Calculated properties

the gas-phase silylation SiF4 + SiHCl3 → SiCl3SiF3 + HF by ωB97X-D3(BJ) → Si-F distance (reacting bond in the first reactant) 1.57 Å, Si-F Mayer bond order (reacting bond in the first reactant) 1.20, Hirshfeld charge on the Si in the first reactant 0.69 e, H-Si distance (reacting bond in the second reactant) 1.47 Å, H-Si Mayer bond order (reacting bond in the second reactant) 0.94
the reactant complex of the gas-phase protolysis SiF4 + HN(CH3)2 → SiF3N(CH3)2 + HF, singlet by ωB97X-D3(BJ) → Si-F distance (bond that the reaction breaks) 1.61 Å, Si-F Mayer bond order (bond that the reaction breaks) 1.06, H-N distance (bond that the reaction breaks) 1.02 Å, H-N Mayer bond order (bond that the reaction breaks) 0.94, Si-N distance (bond that the reaction forms) 2.07 Å, Si-N Mayer bond order (bond that the reaction forms) 0.62